First-principles data

| Crystal | Symmetry | Functional | Result |
|---|---|---|---|
| Ag₃Cl₂ | F-43m | HSE06 | calculated least direct gap 2.81 eV; density 4.91 g/cm³; energy above competing phases 153 meV/atom |
| NbTe₂Br₆ | P-1 | HSE06 | calculated least direct gap 1.10 eV |
| RbTlCa2F6 | Fm-3m | r2SCAN0 | calculated least direct gap 7.83 eV; density 4.60 g/cm³; energy above competing phases 25 meV/atom |
| MnHfB₂O₆ | R-3 | r2SCAN+U | calculated least direct gap 4.36 eV |
| Ag₂K₃Te₂Cl | R-3m | HSE06 | calculated least direct gap 1.61 eV |
| PaKO₃ | Fd-3m | HSE06 | calculated least direct gap 4.26 eV |
| GaZnSbTe | R3m | HSE06 | calculated least direct gap 1.18 eV |
| PdNa₂S₂ | Cmc2₁ | HSE06 | calculated least direct gap 2.61 eV |
| Li2Ni3RuO8 | P-1 | r2SCAN+U | calculated least direct gap 0.40 eV |
| OsYBa₂O₆ | Fm-3m | PBE | calculated least direct gap 0.36 eV |
| Li3Al2H8(BH4) | P1 | r2SCAN | calculated least direct gap 6.10 eV |
| Bi₂Cs₃Cl₆F₃ | P-3m1 | r2SCAN+rVV10 | calculated least direct gap 3.61 eV |
| Mg₄CsAs₃ | P4/mmm | HSE06 | calculated least direct gap 1.88 eV |
| TlOF | Pbcm | HSE06 | calculated least direct gap 0.64 eV |
| V₂Ti₂LiO₆ | R-3 | r2SCAN | calculated least direct gap 0.45 eV |
| elpasolite cesium sodium yttrium fluoride | - | HSE06 | calculated least direct gap 9.30 eV |